DFT results

With r2SCAN+rVV10, we obtain for the etch step (*O)2SiF2 + HF(g) + HF(g) → (*O)SiF3 + *OH + HF(g) (HF breaking the Si-O back bond, with a second HF as the proton's relay) on fluorine-terminated (0001) surface of α-quartz SiO₂ (9.7 F atoms per nm²) (1.44 nm² supercell) a Δμ per cell along the outward normal (final minus initial surface, any gaseous product removed) of -0.04 e Å.
With r2SCAN+rVV10, we obtain for the etch step (*Si)2(*SiBr)SiBr + H2O(g) → (*Si)2SiBr(OH) + *SiHBr (H2O breaking the Si-Si dimer bond) on Si(100)(2×1) with two Br atoms per dimer (one on each Si) (1.18 nm² supercell) a change Δp in the outward component of the cell's electric dipole moment from the starting surface to the activated complex of 0.10 e Å, a TS Hirshfeld charge (reacting O atom) of -0.18 e, a TS Hirshfeld charge (reacting H atom) of 0.03 e and an outward dipole moment of the cell with the products adsorbed, relative to the unreacted surface of 0.12 e Å.
With r2SCAN+rVV10, we obtain for the etch step (*N)3Si(NH2) + HF(g) → (*N)2SiF(NH2) + *NH (HF breaking the Si-N back bond, with a neighbouring group of the surface as the proton's relay) on non-crystalline Si₃N₄ with surface concentrations [NH₂] = 4.3 nm⁻² and [NH] = 4.3 nm⁻² (Si site, reactant r(Si-N) = 1.72, 1.75, 1.77, 1.77 Å, rupture of the 1.77 Å bond, A_cell = 1.16 nm²) (remark: one patch of a glass that a learned potential made; one site of one small amorphous model; the saddle covers only a later part of the step; the surface is metastable, as it has a lower form) a change Δp in the outward component of the cell's electric dipole moment from the starting surface to the activated complex of -0.01 e Å, a TS Hirshfeld charge (reacting Si atom) of 0.51 e and a TS Hirshfeld charge (reacting F atom) of -0.17 e.
Calculations on the etch step (*Ge)3GeF + HF(g) → (*Ge)2GeF2 + *GeH (HF breaking the Ge-Ge back bond) on Ge(111), with one F on each top Ge atom (1.25 nm² cell) with r2SCAN+rVV10 yield a change Δp in the outward component of the cell's electric dipole moment from the starting surface to the activated complex of 0.03 e Å, a TS Hirshfeld charge (reacting F atom) of -0.09 e, a TS Hirshfeld charge (reacting H atom) of 0.05 e and an outward dipole moment of the cell with the products adsorbed, relative to the unreacted surface of -0.05 e Å.